Simulation summary

When MnPt4 in I4/m, #87 is calculated with HSE06 (remark: not the ground state), the C13 is 185.9 GPa, the C33 is 297.8 GPa, the C44 is 106.6 GPa, the largest single-site spin moment (m_max) is 4.381 μ_B, the ν_VRH is 0.338 and the longitudinal wave velocity of the polycrystalline aggregate is 4.250 km/s.
We ran GGA-PBEsol on CaMgTe2 in R-3m, #166 and found that its C13 is 29.77 GPa, its C33 is 77.39 GPa, its C44 is 30.01 GPa, its ν_VRH is 0.254, its longitudinal wave velocity of the polycrystalline aggregate is 4.161 km/s and its shear sound speed (polycrystalline) is 2.391 km/s.